DFT results

| crystal | space group | theory | result |
|---|---|---|---|
| trigonal La2HfC2 | P-3m1 | r2SCAN+rVV10 | mass density 7.73 g/cc; energy relative to the most stable decomposition products 112 meV/atom; cohesive energy 6.58 eV per atom; N(EF) 0.45 per eV per atom |
| hexagonal Sr3CoO5 | P63 | DFT (r2SCAN) | ΔEf -2.4 eV per atom |
| Nb5MoN3 | Cm | DFT (r2SCAN) | magnetization M 0.0 μ_B/atom |
| Cs2Rh3Nb3Te12 | P1 | r2SCAN+rVV10 | mass density 5.81 g/cc; energy relative to the most stable decomposition products 23 meV/atom |
| rhombohedral Sr4MnO5 | R-3m | r2SCAN+U | max. atomic moment 4.37 μB; μ0M 0.00 T; FM stabilisation energy against the most favourable competing order -41 meV per magnetic atom |
| orthorhombic YAcF6 | Pmn21 | r2SCAN+rVV10 | calculated minimum vertical gap between the valence and conduction bands 8.07 eV |
| Cr7Se9Cl3 | P1 | DFT (r2SCAN) | magnetization M 1.1 μ_B/atom |
| rhombohedral MgHfO3 | R3c | DFT (PBE) | ΔEf -3.1 eV per atom |
| monoclinic Sc2O2(SO4) | C2/c | hybrid DFT (HSE06) | calculated E_gap 5.7 eV |
| monoclinic Cs2Mg2Te3 | C2/m | HSEsol | volume per atom 40 Å3/atom |
| Na2CoH5 | P4/mmm | hybrid DFT (HSE06) | calculated E_gap 2.7 eV |
| EuAu2 | Imma | r2SCAN+U, with Eu²⁺ and U = 5 eV | r2SCAN+U energy of the lowest unoccupied 4f state 8.6 eV; energy position of the topmost occupied 4f state from r²SCAN+U -1.8 eV |
| tetragonal Bi2GaO4Br | P4/nbm | r2SCAN+rVV10 | mass density 8.09 g/cc; energy relative to the most stable decomposition products 52 meV/atom; cohesive energy 4.17 eV per atom |
| rhombohedral LiSnCl3 | R3c | r2SCAN+rVV10 | volume per atom 24 Å3/atom |
| cubic BaZn4Al4 | F-43m | DFT (r2SCAN) | mass density 4.70 g/cc; energy relative to the most stable decomposition products 130 meV/atom; cohesive energy 2.56 eV per atom; N(EF) 0.65 per eV per atom |
| Sr2LuTaO6 | R-3 | hybrid DFT (HSE06) | calculated E_gap 5.5 eV |
| orthorhombic CsLi2Cl3 | Pbcn | r2SCAN+rVV10 | volume per atom 25 Å3/atom |
| hexagonal Ce3BeSi5 | P-62m | DFT (PBE) | ΔEf -0.7 eV per atom |
| rhombohedral MoO(OH) | R3m | r2SCAN+U | mass density 5.10 g/cc; energy relative to the most stable decomposition products -12 meV/atom |
| monoclinic LaAsO3 | P21/m | DFT (PBE) | magnetization M 0.0 μ_B/atom |
| monoclinic CrCl2 | C2/m | r2SCAN+U+rVV10 | magnetization M 0.0 μ_B/atom |
| trigonal Cs2BaEuI6 | P31c | DFT (PBE) | volume per atom 59 Å3/atom |
| hexagonal ThPdSn | P63mc | DFT (r2SCAN) | volume per atom 24 Å3/atom |
| LiPb2GdS4 | I4/mmm | DFT (r2SCAN) | magnetization M 0.0 μ_B/atom |